Simulation summary

Within DD-PBE0, F on O's site in amorphous InGaZnO4 of low density (5.24 g/cm³) (at an O site originally bonded to Ga at 1.82 Å, Zn at 1.90 Å, In at 2.11 Å) (remark: a learned potential made the glass; not checked against measurements; one site in one model) is found to have a Fermi level, counted upwards from the conduction band minimum, at which the ion takes two electrons and parts into a neutral O vacancy and a distant ion (charge +1) of -0.29 eV.
the reaction HCOOH* → CHOH* + O* on Rh(211) precovered with 5.6 Cl per nm² (1.07 nm² cell) was studied in RPBE//rev-vdW-DF2 (remark: not checked against measurements), where its energy change of the surface reaction, each species adsorbed on its own equals 1.32 eV.
The band of the bend of CH bonded to two C and Ru (mixed with the Si-O stretch of OH bonded to Ru and Si; the 5th highest in wavenumber of 5 such; 6 modes per cell) at the reacting site after the step O-H* + RuCp2 → O-Ru(C5H5)* + CpH on alpha-cristobalite SiO2 (101) surface carrying 4.9 × 10¹⁴ single silanols/cm² (slab model with a cell area of 1.6 nm²) was studied in rev-vdW-DF2 (remark: not checked against measurements; the product may have lower forms), where its infrared intensity I_⊥ (per cell, field perpendicular to the surface plane) equals 76 km/mol.
Within rev-vdW-DF2//r2SCAN+rVV10, the reaction Cl* + SiH3* → SiH3Cl (ligand's removal by a reducing agent's fragment; following SiH3Cl → SiH3* + Cl*; the grafted Si is bonded to three Cu of the surface) on Cu(111) surface, no adsorbates or surface termination groups (0.88 nm² simulation cell) (remark: not checked against measurements; a lower path may exist) is found to have a ΔE‡ of 0.89 eV and a barrier for the back reaction of the adsorbed products of 0.34 eV.
Within r2SCAN on r2SCAN+rVV10 geometries, a surface O atom (bonded to 2 Hf; 0.2 Å below the adsorbate-free surface's top heavy atom) beside intact adsorbed Hf(NMe2)4 on bare monoclinic-phase HfO2 (001) substrate (at a coverage of 0.95/nm²) (remark: the surface is metastable, as it has a lower form; partly dissociated, with a bond stretched by over 18%; includes a rearrangement of the slab) is found to have an O Bader charge (ground state) of -1.25 e and a final-state partial charge on O from Bader analysis, including the charge of the core hole of -0.75 e.
Within r²SCAN, RuAl (CsCl prototype), Σ3 (111)[1-10] symmetric tilt grain boundary, Mo on Ru site (one solute per 0.62 nm² of boundary area) (remark: not checked against measurements; may depend strongly on the coverage; the fracture surfaces are metastable) is found to have a Rice-Wang strengthening energy per solute atom (positive = strengthening, negative = embrittling), solute in its most stable site on either fracture surface of -1.07 eV, a change in the Griffith work of interfacial separation due to the solute (most stable site on either fracture surface) of -0.28 J m-2 and an E_seg^FS (substitutional in bulk RuAl → lowest-energy site on either fracture surface, negative = bound) of -1.84 eV.
Within transition-state theory on r2SCAN+rVV10, Cr_1 on Pt(111) (remark: this method missed its lab check on barriers; only a scale, as the barrier is under 3 kT) is found to have a Γ_hop per path in the easiest direction at 400 °C of 2e+11 s⁻¹.
A recoiling N atom in Si2N2O (sinoite structure, axes c < b < a, bonded to 3 Si, 200-atom cell at 0 K, kicked about 3° off the line of one of its bonds, towards that neighbour, 3° from pointing at a bonded neighbour, 167° from the c axis, on a line that passes 0.1 Å from the Si atom 1.7 Å ahead, one trajectory after a recoil of 74 eV) was studied in r2SCAN molecular dynamics, where its recoil atom displacement after 26.08 fs equals 1.50 Å, its recoil atom displacement after 38.86 fs equals 2.30 Å, its recoil atom displacement after 58.28 fs equals 2.81 Å, its recoil atom displacement after 88.49 fs equals 3.26 Å, its recoil atom displacement after 130.7 fs equals 2.88 Å and its recoil atom displacement after 195.63 fs equals 2.96 Å.
An ordered monolayer of the alcohol C8H18O (R-OH → RO* + H*, R = octyl, H* on a surface anion) on pristine (10-10) surface of wurtzite ZnO (3.98 molecules/nm², 2 per cell) was studied in rev-vdW-DF2 (remark: not checked against measurements; protons moved, so the layer isn't quite the equation's product), where its average reaction energy per adsorbate (uncoated surface and gas as reference, negative = favourable) equals -1.96 eV and its area-normalised energy of reaction between the uncoated substrate and the vapour (negative when exothermic) equals -7.8 eV/nm².
Within GGA-PBEsol, the band of the antisymmetric N-C stretch of CH3 bonded to N (one mode per cell) at the reacting site after the step SiMe3(NMe2) → SiMe3* + NMe2* on clean InAs(110) (slab model with a cell area of 1.6 nm²) (remark: not checked against measurements; the product may have lower forms) is found to have an infrared intensity I_⊥ (per cell, field perpendicular to the surface plane) of 1.9 km/mol.
Within optB88-vdW//rev-vdW-DF2, NH3 adsorbed on Ru(10-15) precovered with 8.9 NH per nm² (1.35 nm² cell) (remark: the same calculation in rev-vdW-DF2 missed its lab check on clean surfaces) is found to have an adsorption energy E_ads (negative = bound) of -0.85 eV and a change in E_ads with respect to the pristine surface (positive = less strongly bound) of 0.48 eV.
Within r2SCAN+rVV10, the added Co atom (originally bonded to 4 Cl) carrying 2 HCOO (the surface has 2 Cl fewer) on CoCl2(10-14) + 1 CoCl2 unit (in-plane supercell area: 1.49 nm2) is found to have an atoms-in-molecules (AIM) Bader charge of Co of 1.28 e, a total Bader charge of the ligands of -1.37 e, an outward displacement of the Co atom of 0.31 Å, a minimum Co-surface bond length of 2.25 Å and a remaining back-bond count of the Co atom to the surface of 2.
Within harmonic transition-state theory on rev-vdW-DF2, the reaction SiH3N(CH3)2* → N(CH3)2* + SiH3* on Co/Si-terminated CoSi(100) precovered with 0.6 iPr-dad per nm² (1.56 nm² cell, iPr-dad: 1,4-diisopropyl-1,4-diazabutadiene) (remark: this method missed its lab check on clean surfaces' barriers; only an estimate, as no saddle converged; may be too fast, as any rise to the separated fragments isn't counted) is found to have a log10 of the probability of reaction per impinging gas molecule at 300 °C, provided the layer does not block it of 0.0.
Within LAK on r2SCAN geometries, an O atom (bonded to 3 Ga; 2.58 Å from the defect) at an O vacancy holding one H (charge +1; as H on metal; the missing O was bonded to 4 Ga; nearest metals Ga at 1.9 Å, Ga at 2.1 Å, Ga at 2.5 Å, Ga at 2.7 Å and Ga at 3.0 Å) in amorphous In-Ga mixed oxide with a molar In-to-Ga ratio of 1:5 (remark: such values missed their lab check; a learned potential made the glass; the structure isn't a minimum in HSE06; includes a lasting rearrangement of the glass) is found to have an electric quadrupole coupling constant C_Q of the O-17 nucleus of 5.69 MHz.
Within RPBE, bismuth at the coincidence-lattice interface between the (001) faces of Cu and TiN (1 solute per 0.83 nm², 13:9 surface unit cell match, twist angle 33.7°, TiN strain 1.5% and 1.5%) (remark: not checked against measurements; an idealized interface, with no sites tried inside the TiN) is found to have a minimum segregation energy over all sites, relative to a substitutional site in bulk Cu (negative if bound) of -1.26 eV.
Within PBEsol (partly with r2SCAN force constants) + T-matrix and Boltzmann transport, carbon in an interstitial position in β-silicon nitride ([defect] = 1×10²⁰ cm⁻³, q = -2, ignoring scattering from mobile carriers) (remark: the same calculation in r2SCAN missed its lab check on dopants that give free carriers; the defect's scattering is probably a little low; this method makes the pure crystal's conductivity far too high) is found to have a phonon thermal conductivity normal to the c-axis at 300 K of 57.4 W/mK and a c-axis lattice thermal conductivity κ_L at 300 K of 106 W/mK.